Within DFT (LDA), a 2D sheet of Pt3TeS2Se3 is found to have an E_vac − E_CBM of 4.6 eV.

A 2D sheet of rhombohedral graphite (C) (space group #166) (4 layers) was studied in DFT-PBEsol (remark: doubtful: it includes the strain energy of another functional's geometry), where its energy of cleavage equals 0.0 J m-2.

Within hybrid DFT (HSE06), a 2D sheet of Ge4STe2Se is found to have a VBM depth below vacuum of 4.3 eV.

Al2InP3 (100) (space group #119) (4.0 Å film) was studied in HSE06@PBE, where its E_vac − E_CBM equals 3.5 eV.